compound, space group, method, remark, energy relative to bcc [meV per atom]
hcp K, P63/mmc, r2SCAN, doubtful: it includes the strain energy of another functional's geometry, 2.86